{"formula": "initially bare tetragonal SrTiO3(001), SrO-ended, after replacing 9.9 O per nm² by S", "case": "reaction O(surface) + 1/2 S2(g) → S(surface) + 1/2 O2(g), 1.21 nm² cell", "xc": "rev-vdW-DF2//r2SCAN+rVV10", "remark": "not checked against measurements; the slab may be too thin; this coverage is unstable against its neighbours, or a lower structure was missed", "integral reaction energy at this coverage, averaged from zero coverage [eV]": 1.81}
{"formula": "(2×1)-reconstructed Ge(100) with one H on every dimer atom after H→Br exchange of 1.6 per nm²", "case": "reaction H(surface) + HBr(g) → Br(surface) + H2(g), 1.28 nm² cell", "xc": "rev-vdW-DF2//r2SCAN+rVV10", "remark": "r2SCAN+rVV10 missed its lab check on metals", "integral reaction energy at this coverage, averaged from zero coverage [eV]": -0.92, "mean differential reaction energy over the coverage step from 0.8 per nm² to this coverage [eV]": -0.91}
{"formula": "initially bare hexagonal La2O3(0001), after adsorbing 1.7 HBr per nm²", "case": "reaction HBr(g) → HBr(surface, split or whole), 1.20 nm² cell", "xc": "HSE06//r2SCAN+rVV10", "remark": "not checked against measurements", "integral reaction energy at this coverage, averaged from zero coverage [eV]": -2.04, "mean differential reaction energy over the coverage step from 0.8 per nm² to this coverage [eV]": -2.19}
{"formula": "F-covered GaAs(110) at a coverage of 1.5 F atoms/nm², starting from the clean surface", "case": "reaction HF(g) → F(surface) + 1/2 H2(g), 1.35 nm² cell", "xc": "RPBE//r2SCAN+rVV10", "remark": "r2SCAN+rVV10 missed its lab check on metals; a rebuilt layer, which a real surface needn't reach", "integral reaction energy at this coverage, averaged from zero coverage [eV]": -0.15}